Computed values

## hexagonal HfRhGe in No. 189
GGA-PBE results
average volume per atom: 16.6 Å3/atom

## orthorhombic TiNiSi2 in No. 31
GGA-PBEsol results
average volume per atom: 12.7 Å3/atom

## orthorhombic TaNbN2 in No. 44
GGA-PBEsol results
lattice constant a: 2.928 Å
unit-cell edge length b: 5.726 Å
unit cell dimension c: 5.071 Å
calculated density: 11.79 g/cc
average nearest-neighbor distance: 2.214 Å
closest atom–atom distance: 2.214 Å

## trigonal MgZnSe2 in No. 156, As on the Se site (next to 4 Mg), 1 in 16
GGA-PBE results
remark: doubtful: the moment doesn't fit the electron count, so bands are partly filled on this k-mesh
total spin magnetic moment of the cell: 0.780 μ_B
maximum spin magnetic moment on a single atom: 0.242 μ_B

## Hf8Zr4Al3Ga in Fmm2
PET-OMat-S (machine-learned potential) results
highest zone-center phonon frequency of the computed cell: 241.8 cm⁻¹
energy of mixing ΔE_mix (reference states: Hf2ZrAl and Hf2ZrGa, both in space group Pmm2): 1.347 meV atom⁻¹

## wurtzite ZnO in P63mc, (10-10) surface, 11.2 Å film
GGA-PBE results
E_surf: 1.06 J/m²

## rhombohedral Ga3AlP3As in No. 160
SevenNet-0 (machine-learned potential) results
heat of formation: -0.46 eV per atom

## monoclinic WMo2S3Se3 in No. 8
optB88-vdW results
remark: doubtful
electron band mass: 0.56 m_0

## tetragonal CsCd4As3 in No. 123, Rb on the Cs site, 1 in 4
PBEsol+D3(BJ) results
remark: doubtful: it includes the strain energy of another functional's geometry
ΔE_sub: 0.30 eV

## (110)-oriented tetragonal InAlN2 surface in No. 122, 9.9 Å film
DFT-LDA results
E_surf: 2.11 J/m²

## MgZnHf4N6I2 in I4/mmm
r²SCAN results
remark: doubtful
DOS within ~0.4 eV of E_F: 0.188 states/eV per atom

## tetragonal SrHfO3 in I4/mcm, (100) surface, 11.6 Å film
GGA-PBEsol results
ionization energy: 6.01 eV

## (110)-oriented B2 MgRh surface, 13.1 Å film
PW91 results
DOS within ~0.2 eV of E_F: 0.736 states/eV per atom

## (11-20)-oriented trigonal CdHg2Se3 surface in No. 156, 8.7 Å film
GGA-PBEsol results
conduction band minimum below the vacuum level: 4.66 eV

## (001)-oriented tetragonal HfZr4N5 surface in No. 87, 4.5 Å film
PET-OMat-S (machine-learned potential) results
E_surf: 1.24 J/m²

## TiNbO4 in Cmmm, (100) surface, 13.2 Å film
optB86b-vdW+U results
DOS within ~0.2 eV of E_F: 0.396 states/eV per atom

## rhombohedral Y2O3 in No. 167
revTPSS results
computed width of the largest electronic gap close to E_F: 4.545 eV
computed energy gap between occupied and unoccupied states: 4.545 eV
experiment: Y2O3 (Ia-3): band gap 5.8 eV

## RbMo3Te3 in P63/m, (0001) surface, 4.6 Å film
PET-OMAD-S (machine-learned potential) results
E_surf: 0.76 J/m²

## monoclinic SnGeBi4Se8 in No. 8, free-standing 2D crystal, 2 layers
HSEsol results
remark: doubtful: the step to a band edge, which was taken from another method's bands, may not hold here
computed energy band gap: 0.00 eV

## monoclinic ZrSnS4 in No. 12, free-standing 2D crystal, 1 layer
DFT-LDA results
ionization energy: 6.65 eV

## Zn5S3Se2 in R3m
RPBE results
remark: doubtful: it includes the strain energy of another functional's geometry
heat of formation: -0.66 eV per atom

## trigonal Ga2NP in No. 156
LDA+SOC results
DOS within ~0.4 eV of E_F: 0.080 states/eV per atom

## monoclinic Ti5C2N3 in No. 12, P on the C site, 1 in 6
GGA-PBEsol results
remark: doubtful: it includes the strain energy of another functional's geometry
ΔE_sub: 1.74 eV

## (100)-oriented tetragonal PbSn4Se5 surface in No. 139, 8.6 Å film
r²SCAN results
conduction band minimum below the vacuum level: 3.73 eV